Simulation summary

| Crystal | Case | Method | Remark | E_B(Mo 3d5/2) (E_F = 0, calibrated to one experimental line) [eV] | E_B(Mo 3d5/2) − E_B(substrate Mo 3d5/2) [eV] | Initial-state part of BE(Mo 3d5/2) − BE(substrate Mo 3d5/2) [eV] | ΔBE_final(Mo 3d5/2) vs. substrate peak [eV] |
|---|---|---|---|---|---|---|---|
| Mo(110) slab with a p(2×1) array of O adatoms in threefold-coordinated hollows (½ monolayer) | surface Mo atom (bonded to 2 O and 10 Mo, and to Ru of the adsorbate; 1.2 Å below the adsorbate-free surface's top heavy atom) beside reacted (benzene)(1,3-cyclohexadiene)ruthenium (split into C6H8Ru (on Mo and O) and C6H6 (with no bond to the surface)), θ = 0.89 nm⁻² | r2SCAN ΔSCF on r2SCAN+rVV10 geometries | its lab check passed, but had no case like this; other products may be lower | 228.23 | 0.34 | 0.31 | 0.03 |